Simulation summary

r2SCAN+rVV10 predicts that the etch step H(g) → H (on its neighbour Ge), with the surface's Ge-Ge parted (the first reaction of H• near the Ge-Ge chain bond of (*Ge)(*GeF)2GeF) on mono-F-terminated Ge(110), one F per top-layer Ge (in-plane supercell area: 1.36 nm2) has an equilibrium length of the newly formed Ge-H bond in the optimized product structure of 1.52 angstrom.